A nitrogen interstitial defect in monoclinic hafnium(IV) oxide (space group No. 14) (total magnetic moment 0 μB for q = -1 and 1 μB for q = -2) was studied in HSE06 (remark: one charge is never the lowest (negative U); the host also self-traps holes; such energies were too low in their lab check), where its classical (Franck-Condon) emission energy for radiative hole capture at charge -2 equals 1.45 eV.